DFT results

| compound | symmetry | system | functional | remark | result |
|---|---|---|---|---|---|
| ordered W0.5Mo0.5VO5 | P-4, No. 81 | - | r²SCAN | - | net spin moment 0.14 μ_B/atom |
| Rb4Pd3Ni3S8 | C2, No. 5 | under biaxial strain of -1% in the (001) plane | r²SCAN+rVV10 | - | electron effective mass m* 1.11 mₑ |
| Sr2CaO3 | P-3m1 | -1.2% biaxial strain in the (0001) plane | SevenNet-0 (machine-learned potential) | - | lowest ω_opt(Γ) (< 0 if imaginary) 92.62 cm⁻¹ |
| FeCo2Ni | I4/mmm | - | GGA-PBE | - | ΔH_f 0.00 eV atom⁻¹ |
| TiSnSi2O8 | Imm2 | - | LDA+U | doubtful: it includes the strain energy of another functional's geometry | energy relative to the Immm ordering -5.909 meV/atom |
| SnSiO4 | P2 | -1.5% uniaxial strain along [010] | GGA-PBEsol | - | maximum first-shell Si–neighbour separation r_max 1.648 angstrom; mean ε_trans 0.300 % |
| hexagonal lithium phosphide | - | under biaxial strain of +0.5% in the (11-20) plane | MACE-MPA-0+D3(BJ) (machine-learned potential) | - | E(ε) − E(0) 0.250 meV/atom; mean biaxial stress (tension positive) 0.570 GPa |
| AlB7N8 | Cmm2, No. 35 | - | PET-OMat-S+D3(BJ) (machine-learned potential) | - | mean atomic volume 9.0 Å^3/atom |